DFT (PBE) predicts that MgCdZn2O4 (No. 156) has an a of 3.356 Å, a lattice constant c of 11.00 Å, a crystal density of 5.129 g/cm^3, a mean nearest-neighbour distance of 2.015 Å and a minimum interatomic distance of 1.981 Å.
DFT (PBE) predicts that GeSc2Se2Te2 (No. 44) (remark: doubtful: it includes the strain energy of another functional's geometry) has a formation enthalpy of -0.9 eV/atom.
HSE06 hybrid DFT predicts that the (11-20) face of LiSbTe2 (No. 166) (film 6.4 angstroms in thickness) (remark: doubtful: the step to a band edge, which was taken from another method's bands, may not hold here) has a theoretical band gap of 0.0 eV.
r2SCAN meta-GGA gives the (11-20) face of ordered Zr0.5Ti0.5N (No. 187) (film 4.6 angstroms in thickness) a surface energy γ of 2.6 J m⁻².
revPBE gives the (100) surface of AgCuIn4 (I422) (13.5 Å film) (remark: doubtful: it includes the strain energy of another functional's geometry) a surface energy γ of 0.5 J m⁻².
vdW-DF-C09 predicts that the (100) face of LaCuOSe (lanthanum copper oxyselenide) (No. 129) (film 8.0 angstroms in thickness) has a surface energy γ of 1.1 J m⁻².
GLLB-SC predicts that the (110) face of 3C-silicon carbide (No. 216) (hydrogen-terminated film, 6.2 Å thick) has a theoretical minimum direct band gap of 4.123 eV. Experiment gives bulk SiC (3C, F-43m) a smallest direct gap of 6.0 eV (298 K).
r2SCAN meta-GGA predicts that a sheet of Nb2W2MoS10 has an a of 3.263 Å, a b of 14.23 Å and a vertical height h between the lowest and highest atoms of 3.116 Å.
DFT (PBEsol) predicts that the (11-20) surface of Cd2AsCl (R3m) (4.4 Å film) has an ionization potential (IP) of 5.6 eV.
r2SCAN meta-GGA predicts that ordered Ta0.4Nb0.6N (No. 187) has a near-Fermi-level density of states (DOS, window half-width ≈ 0.4 eV) of 0.074 states/eV per atom.
DFT (PBEsol) predicts that V substituting for W (site 2 of 3) in WMoSi4 (P2) (1 in 6) has an a of 4.584 Å, a b of 6.547 Å, a lattice constant c of 7.944 Å, a ⟨dNN⟩ (dopant site, 10-fold coordination) of 2.578 Å and an atomic volume change ΔΩ/Ω0 of -0.522 %.
PET-MAD-S 1.6 (machine-learned potential) gives the (100) face of HfO2 (hafnium oxide) (No. 29) (film 7.9 angstroms in thickness) a surface energy γ of 1.5 J m⁻².
r2SCAN meta-GGA predicts that the (100) face of ThGeTe (No. 139) (film 4.2 angstroms in thickness) has an ionization potential (IP) of 4.9 eV.
DFT (PBE) gives a neutral Ta vacancy defect (3-fold site) in epsilon-tantalum nitride (No. 189) (simulation box of 36 atoms) a mean radial shift ⟨Δr⟩ of the defect's first neighbours (negative if inward) of 0.036 Å and a largest displacement magnitude among host-lattice atoms of 0.036 Å.
HSE06@PBE predicts that wurtzite aluminum phosphide has a theoretical minimum direct band gap of 3.286 eV. Experiment gives AlP (zincblende, F-43m) a smallest direct gap of 3.58 eV (300 K).
PBE+D3(BJ) gives Sn3S2Se4 (No. 8) an a of 13.56 Å, a b of 3.777 Å and a lattice constant c of 8.844 Å.
DFT (PBEsol) predicts that the (001) face of MnP-type iridium monosilicide (film 9.4 angstroms in thickness) has a mean nearest-neighbour distance of 2.384 Å, a film thickness (nucleus to nucleus) of 8.235 Å and a minimum interatomic distance of 2.373 Å.
TPSS predicts that the (010) face of SnGe2Te3 (No. 8) (film 4.3 angstroms in thickness) has an E_vac − E_CBM of 3.9 eV.
DFT-LDA gives the (101) surface of ThCr2Si2-type BaRu2As2 (I4/mmm) (3.9 Å film) an ionization potential (IP) of 4.5 eV.
DFT (PBE) predicts that the (001) face of SnF2 (stannous fluoride) (No. 92) (film 10.6 angstroms in thickness) has an ionization potential (IP) of 5.6 eV.
DFT (PBEsol) predicts that Hf2ReZn (No. 225) has an a of 6.512 Å, a crystal density of 14.64 g/cm^3, a mean nearest-neighbour distance of 2.820 Å and a minimum interatomic distance of 2.820 Å.
r2SCAN meta-GGA gives Hf5C2N3 (No. 166) a theoretical band gap of 0.0 eV.
DFT-LDA predicts that a neutral Nb vacancy defect in HfNbC2 (No. 59) (relative to the pure elements, supercell of 32 atoms) (remark: doubtful: it includes the strain energy of another functional's geometry) has a ΔEf of 7.0 eV.
RPBE gives a Bi dopant on a Sn site in SnSi5 (No. 10) (1 out of 4) (remark: doubtful: it includes the strain energy of another functional's geometry) a substitutional energy of 0.9 eV.